Calculated properties

PuMgSb2 (P4/nmm); DFT (r2SCAN); density ρ: 7.95 g/cm3; signed distance to the hull of all other phases (positive above): 40 meV atom⁻¹; energy of cohesion: 3.21 eV atom⁻¹; D(E_F): 1.09 per eV per atom
Li3CoMn2O6 (C2); r²SCAN+U; density ρ: 4.44 g/cm3; signed distance to the hull of all other phases (positive above): 26 meV atom⁻¹